Calculated properties

| Compound | Space group | Functional | Formation enthalpy [eV/atom] |
|---|---|---|---|
| ZnBe2Te3 | Cc | DFT-r2SCAN | -0.49 |
| PdIBr | I-4 | DFT-r2SCAN | -0.34 |
| rhombohedral Li2PtC6 | R-3m | DFT-HSE06 | 0.58 |
| monoclinic SrPt3Ga6 | P21/m | DFT-r2SCAN | -0.68 |
| monoclinic HfCu | Cm | DFT-r2SCAN | -0.14 |
| rhombohedral (NH4)3CsGe4Br12 | R3 | r2SCAN+rVV10 | -0.69 |
| InTaO3 | Fd-3m | DFT-r2SCAN | -2.44 |
| orthorhombic Cs2CuNbTe4 | Pca21 | DFT-r2SCAN | -0.83 |